According to DFT (PBEsol), zinc metastannate [C2/m, monoclinic] (+2% strain along [010], no Poisson relaxation) has an energy relative to the unstrained cell of 3.897 meV/atom and a uniaxial stress, positive in tension of 5.426 GPa.

At the PBE+D3(BJ) level, MoS8Ta2W [Cm, monoclinic] (under +1.5% shear between [010] and [100]) shows a density of states within about 0.4 eV of the Fermi level of 0.413 states/eV per atom, an energy relative to the unstrained cell of 0.221 meV/atom and a shear stress of 0.257 GPa.